Calculated properties

According to ωB97M-V/SMD//B3LYP-D4, TS2 for aqueous In–P hydrolysis of In(OH)2(H2O)-PH2 (InP cluster model) by H2O (4 further explicit waters, in pure water, hydrolysis; at this point: In-P breaks) has a In-P Wiberg bond order (bond to the leaving group) of 0.14, an intrinsic atomic orbital charge on the central In of 1.54 e and an intrinsic atomic orbital charge on the leaving P of 0.09 e.